Calculations on the recoil ejection of MoF from the surface of F-modified Mo(100) (5.1 F nm⁻² added to the bare surface) (collective kick of the MoF unit (shared ligands in) along the surface normal, outward, 9 Mo–Mo and 1 F–Mo bonds to the surface, Mo at −1.48 Å relative to the highest atom, 0.79 nm² cell, 0 K, one 7.331 eV trajectory) with r2SCAN molecular dynamics yield a displacement of the most displaced slab atom as the departing MoF clears the surface of 0.28 Å.

Calculations on ruthenium metal (Ru) in Fm-3m ([100] tensile test at a constant confining pressure of 4 GPa, other stresses relaxed, stress and strain measured from the hydrostatically compressed state) with r²SCAN (remark: past the first instability in r2SCAN) yield a smallest Christoffel matrix eigenvalue ρv² over all directions at 7.5% tensile strain of 126.7 GPa, a smallest Christoffel matrix eigenvalue ρv² over all directions at 12.5% tensile strain of 117.1 GPa and a smallest Christoffel matrix eigenvalue ρv² over all directions at 20% tensile strain of 45.3 GPa.

Calculations on the [0-11] step (for a miscut toward (100)) on the (211) surface of tungsten (W) in Im-3m (non-reconstructed (411) vicinal slab, 1 ML step height, 4.6 Å terrace width) with PBEsol yield a reduction in step energy per period due to relaxation of 27 meV, a number of extra broken bonds per step period relative to the terraces (3.28 Å cutoff) of 0.67, a unit cell length along the step edge of 4.46 Å and a step height h of 1.29 Å.

Calculations on the transition state of the gas-phase reaction Mo(MeCp)(CO)(NO) + Si(NH2)(OSiH3)3 → MoH(NHSi(OSiH3)3)(MeCp)(CO)(NO) (singlet path; second reactant: a molecular model of an amino group on oxide; surface modeled: silicon oxynitride) with ωB97X-D3(BJ) yield an interatomic distance R(H-N) of the cleaving bond of 1.53 Å, a Mayer bond order of the breaking H–N bond of 0.17, a length of the developing molybdenum–hydrogen bond of 1.72 Å, a MBO of the forming Mo–H bond of 0.55, a length of the developing molybdenum–nitrogen bond of 2.17 Å and a MBO of the forming Mo–N bond of 0.55.

With transition-state theory on r2SCAN+rVV10, we obtain for the reaction Si-H + NH3 → Si-NH2 + H2 of one molecule with one Si-H bond in a-Si:H with 10 at.% H (H12Si108 model) (one 1.5 Å target bond screened for a low TS, attacked Si coordinated by H (1.50 Å), Si (2.35 Å), Si (2.36 Å) and Si (2.38 Å), leaving H coordinated by 1 Si) (remark: not checked against measurements; a learned potential made the glass; other bonds change too; some cells of the glass have a lower form; the highest of 2 saddles; rough, as the saddle's unstable mode wasn't resolved; no tunnelling or back reaction) a reaction rate per bond at 400 °C in equilibrium with a gas reservoir at 1 bar (log10 of the value in s⁻¹) of -2.5 and a reaction rate per bond at 900 °C in equilibrium with a gas reservoir at 1 bar (log10 of the value in s⁻¹) of 0.9.

With r2SCAN on HSE06 geometries, we obtain for osmium replacing aluminum in alpha-aluminum oxide in R-3c (charge 0, spin 1/2, about C3 symmetry, nucleus: Os with 6 O at 2.02 to 2.04 Å, part of the defect and with the most spin) a net spin within the atom's Voronoi cell of 0.765 electrons.

Calculations on an O atom (bonded to 1 In and 3 Zn; 3.02 Å from the defect) at an O vacancy holding one H (charge -1; as H on metal; the missing O was bonded to 4 Zn; nearest metals Zn at 1.8 Å, Zn at 1.8 Å, Zn at 2.0 Å, Zn at 2.1 Å and Zn at 2.9 Å) in a-In-Zn-O (cation ratio In:Zn = 1:2) with r²SCAN (remark: not checked against measurements; a learned potential made the glass; it may ionize in a larger cell; metals trap two of the electrons, and in HSE06 such forms are almost never as stable as charge +1; without the cell's charged background, about 0.2 eV higher per unit of positive charge; with the core hole its sign may differ) yield an initial-state O 1s binding energy relative to the average for oxygen in the defect-free film of 0.35 eV and an O 1s binding energy shift in the initial-state approximation, relative to the same atom without the defect of 0.10 eV.

Calculations on the reaction Ca-O + H2 → Ca-H + H-O of one molecule with one Ca-O bond in non-crystalline CaMgSi2O6 (at one 2.45 Å bond picked for a low product, with the attacked Ca bonded to 5 O, and the leaving O to 1 Si, 1 Mg and 1 Ca at angles of 98° and 137° to the bond) with rev-vdW-DF2 on r2SCAN+rVV10 geometries (remark: barely checked against measurements; a learned potential made the glass; other bonds change too; probably about 0.2 eV too low, to judge by coupled cluster on molecules; the search is unsure in glasses with a metal) yield a relative TS energy ΔETS (w.r.t. the gas-phase reactant and guest-free glass) of 1.34 eV.

With RPBE ΔSCF on r2SCAN+rVV10 geometries, we obtain for a Si atom (in C3H9Si; bonded to 3 C, and to Au of the surface) of the adsorbed product of the step SiMe3(NMe2) → SiMe3* + NMe2* on Au(111) (clean surface) (θ = 0.86 nm⁻²) (remark: not checked against measurements; the real surface's full reconstruction is left out; the product may have lower forms) a core-level Si 2p3/2 binding-energy shift (relative to Si bonded to N and 3 C in gaseous SiMe3(NMe2), after adding the adsorbate-free surface's work function) of -1.38 eV.

Calculations on the gas-phase dissociation TiCl3(dmae)⁺ (rearranged) → TiCl3⁺ + dmae (dmae: 2-dimethylaminoethoxo) with ωB97M-V//ωB97X-D3(BJ) (remark: not checked against measurements) yield a dissociation energy (T = 0 K) of 5.20 eV.

With DLPNO-CCSD(T)/CBS//B3LYP-D4 plus ωB97M-V/SMD solvation, we obtain for Si–N bond cleavage by F⁻ in the silicon nitride cluster model SiF3-N(SiH3)2 in aqueous solution (1 M etchant, 2 more waters treated explicitly, associative channel) (remark: this method missed its lab check) a G_rel of the product complex (25 °C, reference: infinitely separated reactants) of -69.1 kJ mol⁻¹.

With r2SCAN+rVV10 on rev-vdW-DF2 geometries, we obtain for an ordered monolayer of the silanetriol C6H7F9O3Si (O-H* + R-Si(OH)3 → O-Si(OH)2R* + H2O, R = 1H,1H,2H,2H-perfluorohexyl) on 4H-SiC(0001), with one OH on each top Si atom (2.44 molecules per nm², 1 per cell) (remark: not checked against measurements; on the hexagonally stacked one of this polytype's two terraces; the silanes aren't cross-linked) a reaction energy per molecule relative to the uncoated surface and gas-phase molecules (negative = favorable) of -1.11 eV.